Computed values

Q: What does r²SCAN+rVV10 on rescaled rev-vdW-DF2 geometries give for N-terminated ε-TaN(10$\bar{1}$1) with one Ta atom 0.9 Å below the surface replaced by O (optimized geometry has O off its nominal site) (remark: the same calculation in rev-vdW-DF2 missed its lab check on pure metals; a host atom moved far off its site; metastable, as the impurity lies over 1 eV lower away from the site)?
A: The E$_{sub}$ (O from H$_2$O(g) − H$_2$(g), Ta to Ta(s)) is 2.54 eV.

Task: estimate the HSE06 (partly with r²SCAN force constants) + T-matrix and Boltzmann transport result for Mg incorporated on the Ga sublattice (MgGa) in IGZO in R3m (orientationally averaged, ordered configuration, 1×10²⁰ cm⁻³ defects in the -1 charge state, without scattering by free carriers) (remark: the same calculation in r2SCAN missed its lab check on dopants that give free carriers; the defect's scattering is probably a little low; the real, disordered material conducts heat much less well).
Answer: lattice thermal conductivity at 300 K with a boundary scattering length of 20 nm 5.61 W/m-K, lattice thermal conductivity at 300 K with a boundary scattering length of 100 nm 10.2 W/m-K and lattice thermal conductivity at 300 K with a boundary scattering length of 1000 nm 17.4 W/m-K

Task: estimate the RPBE at r²SCAN's lattice result for Sc incorporated on the Ga sublattice next to a H interstitial (Sc$_{Ga}$–H$_{i}$) in wurtzite gallium mononitride in P6$_3$mc (charge -1, Cs symmetry, local vibrational mode: the highest of 4, mainly a stretch of Sc-H).
Answer: vibrational frequency in the harmonic approximation 1600 cm⁻¹

Task: estimate the a collision-limit estimate on r²SCAN-D4//PBE0-D3(BJ) result for the gas-phase reaction [GaHMe2]2 → 2 GaHMe2 (remark: not checked against measurements).
Answer: log10(k∞,max/s⁻¹) at 200 °C 7.2, log10(k∞,max/s⁻¹) at 300 °C 9.3 and log10(k∞,max/s⁻¹) at 400 °C 10.7

Q: What does r²SCAN+rVV10 give for the reaction O(surface) + Cl2(g) → 2 Cl(surface) + 1/2 O2(g) on restructured bare (001) surface of monoclinic HfO$_2$ following exchange of 5.7 oxygen atoms per nm² for 2 Cl apiece (1.05 nm² surface cell) (remark: not checked against measurements; a rebuilt layer, which a real surface needn't reach)?
A: The mean energy change of the reaction on going from zero to this coverage is -0.83 eV.

Q: What does RPBE//rev-vdW-DF2 give for AlH$_2$ on Ru(0001) (remark: the same calculation in rev-vdW-DF2 missed its lab check)?
A: The energy of formation from Al(s) and H$_2$(g) is -1.32 eV.

Task: estimate the r²SCAN result for P located at the Σ7 (321)[$\bar{1}$11] symmetrical tilt grain boundary in body-centred cubic W (solute coverage of one atom per 0.94 nm²) (remark: only its sign was checked against measurements).
Answer: ΔW$_{sep}$ per solute atom (Rice-Wang), solute at the most stable site of either fracture surface, negative for embrittlement -1.40 eV and ΔW$_{sep}$ (solute at its lowest-energy fracture-surface site) -0.24 J/m2

Q: What does rev-vdW-DF2 give for the band of the symmetric Si-C stretch of CH3 bonded to Si (mixed with the symmetric Si-O stretch of O bonded to two Si; rock of CH3 bonded to Si; one mode per cell) at the reacting site after the step O-H* + SiMe3(NMe2) → O-SiMe3* + HNMe2 on (OH + H)/Si(100)-(2×1) with one pair on every dimer and all pairs oriented alike along the row (cell area 1.2 nm²) (remark: the product may have lower forms)?
A: The d$_{avg}$ of the bonds involved in the stretching mode is 1.872 angstrom.

Task: estimate the LAK result for Nb$_3$Bi$_2$S$_6$ in P6$_3$/mcm (r2SCAN-relaxed structure).
Answer: average carrier speed at the Fermi level 4.16 ×10⁵ m/s

Task: estimate the scalar-relativistic Hartree-Fock result for a free pair of neutral silver and indium atoms (head-on approach along the lowest potential curve found, at the stated c.m. energy) (remark: not checked against measurements).
Answer: minimum interatomic separation R$_{min}$ in a collision at 1000 eV 0.714 angstrom and minimum interatomic separation R$_{min}$ in a collision at 3000 eV 0.516 angstrom

Q: What does LAK on r²SCAN geometries give for a Zn atom (bonded to 4 O; 3.76 Å from the defect) at interstitial H (charge +1; as a hydroxyl; nearest metals Ga at 2.5 Å, In at 2.6 Å, Zn at 2.7 Å, Ga at 2.9 Å and Ga at 3.3 Å) in In-Ga-Zn oxide (amorphous, 1:3:2 metal atomic ratio) (remark: such values missed their lab check; a learned potential made the glass; the sign means little, as η is near 1)?
A: The nuclear quadrupole coupling constant C_Q of ⁶⁷Zn is 11.4 MHz.

Task: estimate the r²SCAN result for an O atom (bonded to 3 Ga; 2.51 Å from the defect) at an O vacancy holding two H (charge 0; as two H on metals; the missing O was bonded to 3 Ga; nearest metals Ga at 1.6 Å, Ga at 1.8 Å, Ga at 2.7 Å, Ga at 2.8 Å and Ga at 3.4 Å) in amorphous Ga$_2$O$_3$ (remark: such values missed their lab check; a learned potential made the glass).
Answer: nuclear quadrupole coupling constant C_Q of ¹⁷O 4.50 MHz and EFG asymmetry parameter η 0.65

Task: estimate the r²SCAN result for the L12 Al3Sc(111) / 11.5 F atoms per nm² / L12 Al3Sc(111) junction (listed from the bottom up, close-packed rows parallel, the two leads twinned) (remark: an idealized interface; a lower structure may exist).
Answer: min. F-Al interatomic distance, d$_{min}$ 1.74 angstrom and min. F-Sc interatomic distance, d$_{min}$ 1.99 angstrom

Task: estimate the transition-state theory on r²SCAN+rVV10 result for the reaction NH2* + phenol → OPh* + NH3 on a-Si$_3$N$_4$ with 4.3 NH$_2$/nm² and 4.3 NH/nm² (10 Pa gas pressure, 1.16 nm² cell) (remark: not checked against measurements; its edge-sharing tetrahedra may be unusually reactive; one patch of a glass that a learned potential made; the slab has a lower form; with estimated vibrations).
Answer: Arrhenius activation energy for desorption of the gaseous product at 250 °C 0.45 eV, base-10 logarithm of the Arrhenius A factor for release of the gaseous product from the surface, in s⁻¹, at 250 °C 16.2 and log10 of the desorption rate constant of the gaseous product in s⁻¹ at 250 °C 11.9

Q: What does r²SCAN-D4/SMD//B3LYP-D4 give for the aqueous cleavage of the Si-Si bond of Si(OH)-Si at a corner of a ten-atom cage cut from silicon and capped with H, as on a (111) face (a cluster model of silicon) by HF (3 extra explicit H2O, [etchant] = 1 M, associative pathway) (remark: this method missed its lab check; the change with temperature is unreliable; rough, as its top isn't a saddle)?
A: The log10 of the reaction rate per bond in 1/s from the Eyring equation at 80 °C with 1 M etchant is -1.4.

Task: estimate the PBEsol result for Ru at an Al site of the [1$\bar{1}$0] Σ9 (221) symmetric tilt grain boundary in RuAl with the CsCl structure (one antisite atom per 0.80 nm²) (remark: not checked against measurements).
Answer: Rice-Wang change in cleavage energy per antisite atom, negative when the antisite atom embrittles, with the atom at its minimum-energy site on either fracture surface 0.36 eV

Task: estimate the r²SCAN+rVV10 result for the reaction Si-C + H2O → Si-OH + H-C of one molecule with one Si-C bond in a-SiCN:H (21 at.% H, Si$_{46}$N$_{32}$C$_{26}$H$_{28}$) (at one 1.92 Å bond picked for a low transition state, with the attacked Si bonded to 2 N and 2 C, and the leaving C to 1 H and 3 Si at angles of 84°, 111° and 113° to the bond, before the molecule comes) (remark: the glass is a bond-switching model).
Answer: Bader charge on the attacked Si atom 2.89 e and q$_{Bader}$(leaving C) -2.12 e

Task: estimate the PW6B95-D3(BJ)//ωB97X-D3(BJ) result for the gas-phase abstraction pathway from MoF$_6$ + H to MoF$_5$ + HF (remark: the same calculation in ωB97M-V missed its lab check on activation energies).
Answer: activation enthalpy ΔH‡ at 298 K for the doublet pathway from isolated reactants 21.0 kJ mol⁻¹

Task: estimate the RPBE ΔSCF on r²SCAN+rVV10 geometries result for a C atom (bonded to 3 H and Al; one of 2 alike) of intact adsorbed AlMe2(OiPr) on p(2×2)-O/Ir(111) (0.25 ML, fcc hollow) (coverage 0.98 × 10¹⁴ cm⁻²) (remark: its lab check passed, but had no case like this; at best metastable, as a reacted form is lower).
Answer: C 1s core-level binding energy (CLBE, Fermi-level reference, aligned to one measured peak) 282.52 eV

Q: What does HSE06+D3(BJ)//r²SCAN+rVV10 give for Ag_4 on the α-cristobalite SiO$_2$(101) surface, surface F concentration 4.9 nm⁻² (unreacted adsorbed state) (remark: the same calculation in r2SCAN+rVV10 missed its lab check)?
A: The energy of the heaped or upright form less the flat-lying form is 0.03 eV.

Q: What does scalar-relativistic LDA give for a free pair of neutral helium and indium atoms (CM-frame energies, classical scattering off the repulsive wall of the lowest electronic state found) (remark: not checked against measurements)?
A: The transport cross-section σ$_{tr}$ at E = 100 eV is 1.72 Å², the transport cross-section σ$_{tr}$ at E = 300 eV is 0.849 Å², the transport cross-section σ$_{tr}$ at E = 1000 eV is 0.351 Å² and the transport cross-section σ$_{tr}$ at E = 3000 eV is 0.129 Å².

Q: What does PBEsol ΔSCF on r²SCAN geometries give for a Ti atom (bonded to 1 F at 1.98 Å and 5 N at 2.03 to 2.22 Å; bonded to the added F; in the electrode's outer plane against the amorphous HfO2) at interstitial F (1.8 Å into the amorphous HfO2 from the electrode's outer plane) in a stack of metal-insulator-metal stack of amorphous HfO$_2$ and amorphous SiO$_2$ with TiN(001) electrodes (oxygen excess of 1.7 nm⁻²) (remark: atoms' shifts narrowly missed their lab check; one small model of the interface; includes a wider rearrangement of the stack)?
A: The Ti 2p3/2 core-electron binding energy (CEBE) from the Fermi level, with one-line calibration to experiment is 455.74 eV, the Ti 2p CLS vs. the average BE in the defect-free electrode interior is 0.17 eV, the Ti 2p ΔBE (initial-state part, ref. mean BE inside the electrode without the defect) is 0.19 eV and the Ti 2p CLS, final-state part (ref. electrode interior mean, no defect) is -0.02 eV.

Task: estimate the ωB97M-V//ωB97X-D3(BJ) result for the gas-phase dissociative electron attachment e⁻ + In(C5Me5)Me2 → In(C5Me5)Me + CH3⁻ (remark: not checked against measurements).
Answer: thermochemical threshold E$_{th}$(0 K) 2.43 eV

Task: estimate the ωB97M-V//ωB97X-D3(BJ) result for the gas-phase dissociation Si(tBu)F2⁺ → SiF2 + tBu⁺ (remark: not checked against measurements; unsure, as CCSD(T) disagrees).
Answer: energy of dissociation at 0 K 0.67 eV

Q: What does transition-state theory on r²SCAN+rVV10 give for H2 adsorbed on a full inhibitor layer of acetic acid (bound by AcOH + OH* → C2H3O2* + H2O; 5.4 per nm²) on OH-terminated amorphous Al$_2$O$_3$ (7.2 OH nm⁻²) (1.11 nm² supercell) (remark: this method missed its lab check on layers' densities and losses; one patch of a glass that a learned potential made; the reference surface relaxed to a lower form; the slab has a lower form)?
A: The log10 of the molecular desorption rate constant in s⁻¹ at 350 °C is 13.0 and the log10 of the molecular desorption rate constant in s⁻¹ at 450 °C is 13.0.

Q: What does r²SCAN-D4//ωB97X-D3(BJ) give for the gas-phase dissociative ionization e⁻ + GeMe2(CF3) → GeMe2⁺ + CF3 + 2 e⁻ (remark: not checked against measurements)?
A: The thermochemical threshold E$_{th}$(0 K) is 9.86 eV.

Task: estimate the LDA result for HfO$_2$:(In,Ta) in the polar Pca2₁ phase, on 6.25% and 6.25% of cation sites respectively (no applied stress, random alloy modelled by one Hf$_{28}$In$_2$Ta$_2$O$_{64}$ SQS, single-domain, axis convention: 1 the longest axis, 3 parallel to P on the fluorite-referenced branch) (remark: not checked against measurements).
Answer: second-order elastic constant C11 412 GPa, second-order elastic constant C22 411 GPa, second-order elastic constant C33 395 GPa, second-order elastic constant C23 140 GPa, second-order elastic constant C13 129 GPa and second-order elastic constant C12 168 GPa

Q: What does rev-vdW-DF2 give for *CH$_3$CH$_2$C → *CH$_3$CHC + *H on the Ni/Si-terminated NiSi(111) facet (remark: not checked against measurements)?
A: The surface reaction energy ΔE, each adsorbate in its own cell is -0.29 eV.

Task: estimate the PW6B95-D3(BJ)//ωB97X-D3(BJ) result for an intermediate in the gas-phase ligand metathesis RhCl(CO)$_2$ + Al(C$_2$H$_5$)$_3$ → Rh(C$_2$H$_5$)(CO)$_2$ + Al(C$_2$H$_5$)$_2$Cl (S = 0, new bonds formed and old bonds not yet broken) (remark: not checked against measurements).
Answer: ΔH_298 with respect to the isolated reactants -184.1 kJ mol⁻¹

Q: What does r²SCAN+rVV10 give for a Cl atom (in Cl3Si; bonded to Si, and to Ti of the surface; one of 2 alike) of reacted SiCl4 (split into Cl3Si (on Si and Ti) and Cl (on Ti)) on clean (001) face of TiSi$_2$ in the C54 structure (coverage 0.64 × 10¹⁴ cm⁻²) (remark: the thin slab distorts; the surface is metastable, as it has a lower form; other products may be lower)?
A: The chlorine–silicon bond length is 2.15 angstrom, the interatomic distance of the Cl-Ti bond (adsorbate to substrate) is 2.71 angstrom and the z − z(top heavy atom of the adsorbate-free surface) is 2.6 angstrom.

Task: estimate the optB88-vdW//rev-vdW-DF2 result for a layer of adsorbed CHC on silicon-terminated TaSi$_2$ (10$\bar{1}$2) (surface cell area 1.53 nm²) (remark: not checked against measurements).
Answer: adsorbate formation energy averaged over the layer, 0.7 nm⁻², with chemical potentials set by CH$_4$(g) and H$_2$(g) 2.11 eV, adsorbate formation energy averaged over the layer, 2.6 nm⁻², with chemical potentials set by CH$_4$(g) and H$_2$(g) 2.26 eV, adsorbate formation energy averaged over the layer, 3.9 nm⁻², with chemical potentials set by CH$_4$(g) and H$_2$(g) 2.30 eV and adsorbate formation energy averaged over the layer, 4.6 nm⁻², with chemical potentials set by CH$_4$(g) and H$_2$(g) 2.46 eV

Task: estimate the r²SCAN on r²SCAN+rVV10 geometries result for reacted F2 (split into 2 × F (on Ti)) on clean (100)-oriented TiN surface (coverage 0.86 × 10¹⁴ cm⁻²) (remark: other products may be lower).
Answer: work function of the adsorbate-covered surface 3.76 eV